- borophosphosilicate glass with three B and two P to 14 Si (modelled as Si28B6P4O75), reaction P-O + H2S → P-SH + H-O of one molecule with one P-O bond, at one 1.58 Å bond picked for a low transition state, with the attacked P bonded to 4 O, and the leaving O to 1 P and 1 Si at an angle of 131° to the bond, in the product: r²SCAN+rVV10 (remark: the glass is a bond-switching model) Bader charge of the attacked P 3.35 e, Bader charge of the leaving O -1.51 e, Bader charge of the molecule's S -0.40 e, Bader charge of the transferred H 0.69 e